* orthorhombic Ba-Au-Al compound Ba4Au3Al (space group No. 25): HSEsol density of states within about 0.4 eV of the Fermi energy 0.634 states/eV per atom
* AgAlS2 (space group P3m1), Fe substituting for Ag, 1 in 9: LDA+U (remark: doubtful) calculated width of the largest electronic gap close to EF 0.747 eV; vs experiment: undoped AgAlS2 (chalcopyrite, I-42d): band gap = 3.13 eV
* orthorhombic CrPdAs (chromium palladium arsenide) (space group No. 62), (001) slab, 15.1 Å slab: r²SCAN (remark: doubtful: it includes the strain energy of another functional's geometry) specific surface energy 1.19 J/m²
* SrBPO5 (space group P3121), neutral H interstitial, 24-atom cell: PBEsol+SOC total spin moment per cell 1 μ_B, magnitude of the largest atomic orbital magnetic moment 0.000 μ_B